Simulation summary

a shorted parallel-plate capacitor made of (0001)-oriented WZ ZnO and (111)-oriented, hafnium-terminated HfN electrodes (8 cation planes thick, rock-salt HfN strained to fit the film, single domain, at the interface that the polarization points away from) was studied in r²SCAN+rVV10 (remark: not checked against measurements; an interface reacted), where its area-normalised count of contacts from film oxygen to electrode hafnium equals 33.3 per nm², its minimum O(film)–Hf(electrode) interatomic distance d_min equals 2.08 Å and its mean interfacial bond length between film O and electrode Hf equals 2.09 Å. wurtzite ZnO(0001) sandwiched between short-circuited Hf(0001) electrodes (8 cation planes thick, hcp Hf strained to fit the film, single domain, at the interface that the polarization points toward) was studied in r²SCAN+rVV10 (remark: not checked against measurements; an interface reacted; the film reconstructed here), where its area-normalised count of contacts from film oxygen to electrode hafnium equals 33.3 per nm², its minimum O(film)–Hf(electrode) interatomic distance d_min equals 2.16 Å and its mean interfacial bond length between film O and electrode Hf equals 2.17 Å.